Computed values

Q: What does r²SCAN+rVV10 give for Rb2AgAmBr6 (C2/m)?
A: The electron effective mass mn* (density of states) is 3.4 m_e, the conduction band effective density of states Nc at 300 K is 1.6e+20 per cm³, the energy difference from the first conduction band to the next with the same spin is 2.89 eV, the energy of the opposite-spin conduction band minimum above the CBM is 2.70 eV, the effective mass of holes is 1.0 m_e and the effective hole mass for density of states calculations is 1.8 m_e.

Q: What does r²SCAN+rVV10 give for Zr3Br4Cl2 (P3m1)?
A: The electron effective mass mn* (density of states) is 2.4 m_e, the conduction band effective density of states Nc at 300 K is 9e+19 per cm³, the energy difference between the first and second conduction bands is 0.04 eV, the effective mass of holes is 0.70 m_e, the effective hole mass for density of states calculations is 1.6 m_e and the VB effective density of states at 300 K is 5e+19 per cm³.

Task: estimate the r²SCAN+U+rVV10 result for MnIn2Cl4 (Pbam).
Answer: electron effective mass mn* (density of states) 0.80 m_e, conduction band effective density of states Nc at 300 K 1.8e+19 per cm³, energy difference from the first conduction band to the next with the same spin 0.12 eV, effective mass of holes 0.44 m_e, effective hole mass for density of states calculations 0.45 m_e and VB effective density of states at 300 K 7.5e+18 per cm³

Task: estimate the r²SCAN+rVV10 result for LaAmI4 (C2/c).
Answer: electron effective mass mn* (density of states) 3.1 m_e, conduction band effective density of states Nc at 300 K 1.4e+20 per cm³, energy difference from the first conduction band to the next with the same spin 0.00 eV, effective mass of holes 0.37 m_e, effective hole mass for density of states calculations 2.2 m_e and VB effective density of states at 300 K 8.2e+19 per cm³

Task: estimate the r²SCAN+U result for triclinic SrLa2Co3O9 (#2).
Answer: electron effective mass mn* (density of states) 0.96 m_e, conduction band effective density of states Nc at 300 K 2.4e+19 per cm³, energy difference from the first conduction band to the next with the same spin 0.32 eV, energy of the opposite-spin conduction band minimum above the CBM 0.35 eV, effective mass of holes 0.66 m_e and effective hole mass for density of states calculations 0.67 m_e

Task: estimate the r²SCAN+rVV10 result for orthorhombic Rb2Al2P2S9 (#31).
Answer: electron effective mass mn* (density of states) 3.3 m_e, conduction band effective density of states Nc at 300 K 1.5e+20 per cm³, energy difference between the first and second conduction bands 0.00 eV, effective mass of holes 2.4 m_e, effective hole mass for density of states calculations 3.5 m_e and VB effective density of states at 300 K 1.6e+20 per cm³

Task: estimate the r²SCAN result for tetragonal CeCuNTe (#129).
Answer: electron effective mass mn* (density of states) 17 m_e, conduction band effective density of states Nc at 300 K 1.7e+21 per cm³, energy difference between the first and second conduction bands 0.00 eV, effective mass of holes 0.56 m_e, effective hole mass for density of states calculations 1.2 m_e and VB effective density of states at 300 K 3.4e+19 per cm³

Task: estimate the r²SCAN+rVV10 result for monoclinic Ag2GeF8 (#12).
Answer: electron effective mass mn* (density of states) 6.2 m_e, conduction band effective density of states Nc at 300 K 3.9e+20 per cm³, energy difference from the first conduction band to the next with the same spin 0.07 eV, effective mass of holes 2.9 m_e, effective hole mass for density of states calculations 6.9 m_e and VB effective density of states at 300 K 4.5e+20 per cm³

Task: estimate the r²SCAN+rVV10 result for monoclinic Rb2Ho2PaSe6 (#12).
Answer: electron effective mass mn* (density of states) 2.6 m_e, conduction band effective density of states Nc at 300 K 1e+20 per cm³, energy difference from the first conduction band to the next with the same spin 0.01 eV, energy of the opposite-spin conduction band minimum above the CBM 0.11 eV, effective hole mass for density of states calculations 14 m_e and VB effective density of states at 300 K 1.3e+21 per cm³

Task: estimate the r²SCAN result for monoclinic Rb2ThMo3O12 (#15).
Answer: electron effective mass mn* (density of states) 7.2 m_e, conduction band effective density of states Nc at 300 K 4.9e+20 per cm³, energy difference between the first and second conduction bands 0.02 eV, effective mass of holes 9.2 m_e, effective hole mass for density of states calculations 11 m_e and VB effective density of states at 300 K 9.2e+20 per cm³

Task: estimate the r²SCAN result for cubic K2LiCuF6 (#225).
Answer: electron effective mass mn* (density of states) 7.8 m_e, conduction band effective density of states Nc at 300 K 5.5e+20 per cm³, energy difference from the first conduction band to the next with the same spin 0.04 eV, effective mass of holes 3.7 m_e, effective hole mass for density of states calculations 5.3 m_e and VB effective density of states at 300 K 3.1e+20 per cm³

Q: What does r²SCAN+rVV10 give for monoclinic Tl3InO3 (#11)?
A: The electron effective mass mn* (density of states) is 0.47 m_e, the conduction band effective density of states Nc at 300 K is 8.1e+18 per cm³, the energy difference between the first and second conduction bands is 0.00 eV, the effective mass of holes is 0.69 m_e, the effective hole mass for density of states calculations is 2.1 m_e and the VB effective density of states at 300 K is 7.6e+19 per cm³.

Q: What does r²SCAN give for monoclinic Zn2Ti3O8 (#12)?
A: The electron effective mass mn* (density of states) is 1.8 m_e, the conduction band effective density of states Nc at 300 K is 6e+19 per cm³, the energy difference between the first and second conduction bands is 0.47 eV, the effective mass of holes is 2.3 m_e, the effective hole mass for density of states calculations is 4.0 m_e and the VB effective density of states at 300 K is 2e+20 per cm³.

Q: What does r²SCAN+rVV10 give for C16H17ClO6 (C2)?
A: The electron effective mass mn* (density of states) is 8.6 m_e, the conduction band effective density of states Nc at 300 K is 6.3e+20 per cm³, the energy difference between the first and second conduction bands is 0.00 eV, the effective mass of holes is 42 m_e, the effective hole mass for density of states calculations is 13 m_e and the VB effective density of states at 300 K is 1.2e+21 per cm³.

Task: estimate the r²SCAN result for monoclinic ZrO(SeO4) (#15).
Answer: electron effective mass mn* (density of states) 1.0 m_e, conduction band effective density of states Nc at 300 K 2.7e+19 per cm³, energy difference between the first and second conduction bands 1.06 eV, effective mass of holes 0.67 m_e, effective hole mass for density of states calculations 9.0 m_e and VB effective density of states at 300 K 6.8e+20 per cm³

Q: What does r²SCAN give for triclinic Na3EuTi2Nb2O12 (#1)?
A: The electron effective mass mn* (density of states) is 7.0 m_e, the conduction band effective density of states Nc at 300 K is 4.7e+20 per cm³, the energy difference from the first conduction band to the next with the same spin is 2.10 eV, the energy of the opposite-spin conduction band minimum above the CBM is 2.16 eV, the effective mass of holes is 10 m_e and the effective hole mass for density of states calculations is 7.0 m_e.

Q: What does r²SCAN give for In2GaF5 (P4/mmm)?
A: The electron effective mass mn* (density of states) is 0.75 m_e, the conduction band effective density of states Nc at 300 K is 1.6e+19 per cm³, the energy difference between the first and second conduction bands is 0.43 eV, the effective mass of holes is 1.2 m_e, the effective hole mass for density of states calculations is 1.4 m_e and the VB effective density of states at 300 K is 4.1e+19 per cm³.

Q: What does r²SCAN+rVV10 give for C22H13BrO3 (P-1)?
A: The electron effective mass mn* (density of states) is 7.2 m_e, the conduction band effective density of states Nc at 300 K is 4.9e+20 per cm³, the energy difference between the first and second conduction bands is 0.18 eV, the effective mass of holes is 11 m_e, the effective hole mass for density of states calculations is 9.4 m_e and the VB effective density of states at 300 K is 7.3e+20 per cm³.

Task: estimate the r²SCAN result for trigonal CsSrGaF6 (#149).
Answer: electron effective mass mn* (density of states) 0.58 m_e, conduction band effective density of states Nc at 300 K 1.1e+19 per cm³, energy difference between the first and second conduction bands 2.36 eV, effective mass of holes 9.7 m_e, effective hole mass for density of states calculations 6.0 m_e and VB effective density of states at 300 K 3.7e+20 per cm³

Q: What does r²SCAN give for tetragonal PrBi2O4I (#123)?
A: The electron effective mass mn* (density of states) is 0.27 m_e, the conduction band effective density of states Nc at 300 K is 3.5e+18 per cm³, the energy difference between the first and second conduction bands is 1.63 eV, the effective mass of holes is 0.87 m_e, the effective hole mass for density of states calculations is 3.3 m_e and the VB effective density of states at 300 K is 1.5e+20 per cm³.

Q: What does r²SCAN give for Ca3(SO4)3·2H2O (C2)?
A: The electron effective mass mn* (density of states) is 0.56 m_e, the conduction band effective density of states Nc at 300 K is 1.1e+19 per cm³, the energy difference between the first and second conduction bands is 0.96 eV, the effective mass of holes is 13 m_e, the effective hole mass for density of states calculations is 12 m_e and the VB effective density of states at 300 K is 1e+21 per cm³.

Task: estimate the r²SCAN+rVV10 result for triclinic C10H9N3O2 (#2).
Answer: electron effective mass mn* (density of states) 5.4 m_e, conduction band effective density of states Nc at 300 K 3.1e+20 per cm³, energy difference between the first and second conduction bands 0.04 eV, effective mass of holes 4.4 m_e, effective hole mass for density of states calculations 5.6 m_e and VB effective density of states at 300 K 3.3e+20 per cm³

Q: What does r²SCAN+rVV10 give for hexagonal NaBaAs (#189)?
A: The electron effective mass mn* (density of states) is 0.32 m_e, the conduction band effective density of states Nc at 300 K is 4.5e+18 per cm³, the energy difference between the first and second conduction bands is 0.27 eV, the effective mass of holes is 0.40 m_e, the effective hole mass for density of states calculations is 0.51 m_e and the VB effective density of states at 300 K is 9.1e+18 per cm³.

Q: What does r²SCAN give for trigonal BaRu2O6 (#162)?
A: The electron effective mass mn* (density of states) is 7.6 m_e, the conduction band effective density of states Nc at 300 K is 5.2e+20 per cm³, the energy difference from the first conduction band to the next with the same spin is 0.18 eV, the effective mass of holes is 1.2 m_e, the effective hole mass for density of states calculations is 2.0 m_e and the VB effective density of states at 300 K is 7e+19 per cm³.

Q: What does r²SCAN+rVV10 give for orthorhombic Ba2ZnP2 (#36)?
A: The electron effective mass mn* (density of states) is 1.1 m_e, the conduction band effective density of states Nc at 300 K is 2.8e+19 per cm³, the energy difference between the first and second conduction bands is 0.84 eV, the effective mass of holes is 0.43 m_e, the effective hole mass for density of states calculations is 0.54 m_e and the VB effective density of states at 300 K is 1e+19 per cm³.

Task: estimate the r²SCAN result for RbYSi2O6 (C2/c).
Answer: electron effective mass mn* (density of states) 0.55 m_e, conduction band effective density of states Nc at 300 K 1e+19 per cm³, energy difference between the first and second conduction bands 0.87 eV, effective mass of holes 7.0 m_e, effective hole mass for density of states calculations 11 m_e and VB effective density of states at 300 K 9.2e+20 per cm³

Task: estimate the r²SCAN result for rhombohedral MgSn(SO4)3 (#161).
Answer: electron effective mass mn* (density of states) 0.52 m_e, conduction band effective density of states Nc at 300 K 9.4e+18 per cm³, energy difference between the first and second conduction bands 2.32 eV, effective mass of holes 3.0 m_e, effective hole mass for density of states calculations 3.1 m_e and VB effective density of states at 300 K 1.4e+20 per cm³

Task: estimate the r²SCAN result for LiGaSi (F-43m).
Answer: electron effective mass mn* (density of states) 0.97 m_e, conduction band effective density of states Nc at 300 K 2.4e+19 per cm³, energy difference between the first and second conduction bands 0.51 eV, effective mass of holes 0.17 m_e, effective hole mass for density of states calculations 0.89 m_e and VB effective density of states at 300 K 2.1e+19 per cm³

Q: What does r²SCAN+rVV10 give for orthorhombic Rb2CuMgCl5 (#36)?
A: The electron effective mass mn* (density of states) is 0.43 m_e, the conduction band effective density of states Nc at 300 K is 7e+18 per cm³, the energy difference between the first and second conduction bands is 0.84 eV, the effective mass of holes is 4.6 m_e, the effective hole mass for density of states calculations is 7.3 m_e and the VB effective density of states at 300 K is 5e+20 per cm³.

Q: What does r²SCAN+rVV10 give for monoclinic C3H7N3O5 (#15)?
A: The electron effective mass mn* (density of states) is 10 m_e, the conduction band effective density of states Nc at 300 K is 8.1e+20 per cm³, the energy difference between the first and second conduction bands is 0.00 eV, the effective mass of holes is 6.3 m_e, the effective hole mass for density of states calculations is 9.1 m_e and the VB effective density of states at 300 K is 6.9e+20 per cm³.

Task: estimate the r²SCAN result for rhombohedral Bi3Zn2Ta3O14 (#166).
Answer: electron effective mass mn* (density of states) 0.54 m_e, conduction band effective density of states Nc at 300 K 9.8e+18 per cm³, energy difference between the first and second conduction bands 0.25 eV, effective mass of holes 2.8 m_e, effective hole mass for density of states calculations 6.9 m_e and VB effective density of states at 300 K 4.6e+20 per cm³

Q: What does r²SCAN give for orthorhombic La2InSbO7 (#74)?
A: The electron effective mass mn* (density of states) is 0.39 m_e, the conduction band effective density of states Nc at 300 K is 6.1e+18 per cm³, the energy difference between the first and second conduction bands is 1.80 eV, the effective mass of holes is 1.2 m_e, the effective hole mass for density of states calculations is 1.4 m_e and the VB effective density of states at 300 K is 4.3e+19 per cm³.